Simulation summary

## beta-gallium oxide [C2/m], O-site Si (SiO), on the 4i site with 3 Ga neighbours at a mean 1.87 Å
r²SCAN results
nearest-neighbour distance d$_{NN}$ of Si (neighbour: O), charge +6: 1.75 Å
Si off-site displacement, q = +6: 2.16 Å

## lead zirconate [Pbam], Pb-site Si (SiPb), on the 4g site with 4 O neighbours at a mean 2.50 Å
DD-RSH-CAM results
remark: this charge state isn't settled
nearest-neighbour distance d$_{NN}$ of Si (neighbour: O), charge +2: 1.64 Å
Si off-site displacement, q = +2: 0.72 Å
nearest-neighbour distance d$_{NN}$ of Si (neighbour: O), charge 0: 1.75 Å
Si off-site displacement, q = 0: 0.60 Å
nearest-neighbour distance d$_{NN}$ of Si (neighbour: O), charge -2: 1.74 Å
Si off-site displacement, q = -2: 0.62 Å